First-principles data

Formula & Case & Theory & Remark & Result \\
\hline
clean TiN(100) & reaction [C2H5S]* + Mo(CO)6 → [C2H5S]Mo(CO)5* + CO at a full inhibitor layer of ethanethiol (bound by EtSH → C2H5S* + ½ H2; 5.0 per nm²), 1.78 nm² periodic slab, gas held at 10 Pa & transition-state theory on r²SCAN+rVV10 & not checked against measurements; an unconfirmed saddle; other bonds change too; with estimated vibrations & log10 of the reverse rate constant in s⁻¹ (250 °C) 6.8; log10 of the reaction probability per collision (250 °C) -16.7 \\
amorphous HfO2 surface with 6.7 F atoms per nm² & reaction MoO2Cl2 → MoO2Cl* + Cl* (with one of the surface's O pulled off it and onto the Mo in the product's settled form), 1.19 nm² periodic slab, gas held at 10 Pa & transition-state theory on rev-vdW-DF2//r²SCAN+rVV10 & this method missed its lab check on sticking probabilities; one patch of a glass that a learned potential made; the slab has a lower form & log10 of the reverse rate constant in s⁻¹ (250 °C) 2.5 \\
bare Ru(10-10) & reaction Hf(NMe2)4 → C8H23HfN4* + H* (by C-H scission; Hf(NMe2)4 = tetrakis(dimethylamido)hafnium) at a full inhibitor layer of (dimethylamino)trimethylsilane (bound by SiMe3(NMe2) → SiC5H14N* + ½ H2; 2.2 per nm²), less one molecule per cell,, 0.92 nm² cell, gas at 10 Pa & transition-state theory on r²SCAN+rVV10 & not checked against measurements; r2SCAN+rVV10's magnetism here may be an artefact; with estimated vibrations & log10 of the reverse rate constant in s⁻¹ (250 °C) 4.0; log10 of the reaction probability per collision (250 °C) -1.7 \\
bare W(110) & reaction Hf(NMe2)4 → C8H23HfN4* + H* (by C-H scission; Hf(NMe2)4 = tetrakis(dimethylamido)hafnium) at a full inhibitor layer of (tert-butyl)(dimethylamino)dimethylsilane (bound by SiMe2(tBu)(NMe2) → SiC8H20N* + ½ H2; 2.0 per nm²), 1.48 nm² cell, gas at 10 Pa & transition-state theory on rev-vdW-DF2//r²SCAN+rVV10 & not checked against measurements; a product has no bond to the surface, and might desorb; the inhibitors move aside, over an unknown barrier; with estimated vibrations & log10 of the reverse rate constant in s⁻¹ (250 °C) 8.2 \\
bare Mo(110) & reaction MoCl5 → MoCl5* (between the inhibitors) at a full inhibitor layer of hexanethiol (bound by HexSH → C6H13S* + ½ H2; 5.9 per nm²), less one molecule per cell,, 1.54 nm² cell, gas at 10 Pa & transition-state theory on rev-vdW-DF2//r²SCAN+rVV10 & not checked against measurements; from a constrained structure, not a true saddle; its electronic state is in doubt; the inhibitors move aside, over an unknown barrier; the reference layer relaxed to a lower form; the top may be a constrained point on the way into the layer; with estimated vibrations & log10 of the reverse rate constant in s⁻¹ (400 °C) -10.4 \\
Si(100)-2×1:H, with a single H on every dimer atom & reaction Si-H* + Ru(tmm)(CO)3 → Si-Ru(CO)3(tmm·H)* (Ru(tmm)(CO)3 = tricarbonyl(trimethylenemethane)ruthenium), 1.18 nm² periodic slab, gas held at 10 Pa & transition-state theory on optB88-vdW//r²SCAN+rVV10 & r2SCAN+rVV10 missed its lab check on sticking probabilities; from a constrained structure, not a true saddle; with estimated vibrations & log10 of the reverse rate constant in s⁻¹ (250 °C) -9.4; log10 of the reaction probability per collision (250 °C) -13.9 \\
pristine Cu(111) & reaction HfI4 → HfI3* + I* at a full inhibitor layer of butylphosphonic acid (bound by BuPO3H2 → PC4H10O3* + ½ H2; 5.4 per nm²), 1.48 nm² periodic slab, gas held at 10 Pa & transition-state theory on rev-vdW-DF2//r²SCAN+rVV10 & not checked against measurements; a higher saddle may lie on the way; a product has no bond to the surface, and might desorb; a surface atom is drawn up, over an unknown barrier; an inhibitor lifts off the surface, over an unknown barrier; an unconfirmed saddle; includes a rearrangement of the surface; the inhibitors move aside, over an unknown barrier; with estimated vibrations & log10 of the reverse rate constant in s⁻¹ (250 °C) 7.3 \\
amorphous Al2O3 surface bearing 7.2 OH groups per nm² & reaction O-H* + Si3H8 → O-SiH2(SiH3)* + SiH4, 1.11 nm² periodic slab, gas held at 10 Pa & transition-state theory on rev-vdW-DF2//r²SCAN+rVV10 & this method missed its lab check on sticking probabilities; one patch of a glass that a learned potential made; other bonds change too; the slab has a lower form; with estimated vibrations & log10 of the reverse rate constant in s⁻¹ (250 °C) -5.6; log10 of the reaction probability per collision (250 °C) -9.8 \\